DFT results

crystal  space group  theory  remark  net spin moment [μB per atom]
Ni<sub>3</sub>SeS  R3, #146  DFT-PBEsol  -  0.00
Al<sub>2</sub>Ta<sub>3</sub>Ti<sub>5</sub>B<sub>8</sub>C<sub>2</sub>  P6<sub>3</sub>/mmc, #194  DFT-r2SCAN  -  0.00
Al<sub>2</sub>Ca<sub>2</sub>SrN<sub>4</sub>  Pnna, #52  DFT-r2SCAN  -  0.00
Ba8Sr7Ca8EuMo8O48  P1  DFT-r2SCAN  the magnetic order is undecided  0.09
Mg<sub>4</sub>As<sub>2</sub>Te  Fd-3m, #227  DFT-r2SCAN  -  0.00
CdBON  R-3c, #167  DFT-r2SCAN  -  0.00
MoW<sub>2</sub>YO<sub>8</sub>  P2/c, #13  r2SCAN+U  -  0.00
Al<sub>3</sub>FeTi<sub>2</sub>  R-3m, #166  DFT-r2SCAN  -  0.25
ThPdAuSi2  I-4m2  DFT-r2SCAN  -  0.00
Hg<sub>2</sub>CuNi<sub>11</sub>Ta<sub>6</sub>  P4mm, #99  DFT-r2SCAN  the magnetic order is undecided  0.02
HfScLi<sub>2</sub>N<sub>3</sub>  P2/m, #10  DFT-r2SCAN  -  0.00
Ba<sub>4</sub>Sr<sub>3</sub>O<sub>12</sub>  C2/m, #12  DFT-HSE06  -  0.00
Ac<sub>2</sub>C<sub>2</sub>N  C2/m, #12  DFT-r2SCAN  -  0.00
V<sub>4</sub>GaTe<sub>4</sub>Se<sub>4</sub>  F-43m, #216  r2SCAN+rVV10  -  0.38
SrAl2C2  P-3m1  DFT-r2SCAN  -  0.00
Sc<sub>2</sub>Y  P6/mmm, #191  DFT-r2SCAN  -  0.00
Cu2Si3O7  P21/m  r2SCAN+U+rVV10  -  0.00
In<sub>2</sub>Ag<sub>2</sub>Se<sub>3</sub>S  C2, #5  r2SCAN+rVV10  -  0.00
Al<sub>4</sub>In<sub>4</sub>NiMgF<sub>30</sub>  P-1, #2  r2SCAN+rVV10  -  0.00
Co<sub>2</sub>MgO<sub>4</sub>  Fd-3m, #227  r2SCAN+U  -  0.00
ZnNa<sub>2</sub>SbI  P4/nmm, #129  DFT-r2SCAN  -  0.00
PbRu<sub>2</sub>Sc<sub>4</sub>Ba  Cmcm, #63  r2SCAN+rVV10  -  0.00
Sc<sub>2</sub>SeS<sub>2</sub>  Immm, #71  DFT-HSE06  -  0.00
lithium niobate-type TiMgO<sub>3</sub>  -  DFT-r2SCAN  -  0.00
Zn<sub>8</sub>Ge<sub>3</sub>SiO<sub>16</sub>  P-4m2, #115  DFT-r2SCAN  -  0.00
Y<sub>3</sub>Si<sub>2</sub>  P4/mbm, #127  DFT-r2SCAN  the magnetic order is undecided  0.14
Al<sub>2</sub>CS  P-4m2, #115  DFT-r2SCAN  -  0.00
ScAl3N4  Cm  DFT-r2SCAN  -  0.00
PbMn<sub>3</sub>P<sub>3</sub>O<sub>12</sub>  Imma, #74  r2SCAN+U  -  0.00
FeReV<sub>6</sub>  I4/mmm, #139  DFT-r2SCAN  -  0.00
PdCaTe  F-43m, #216  r2SCAN+rVV10  -  0.00
Pb<sub>2</sub>Nb<sub>5</sub>Te<sub>2</sub>  I4/mmm, #139  r2SCAN+rVV10  -  0.00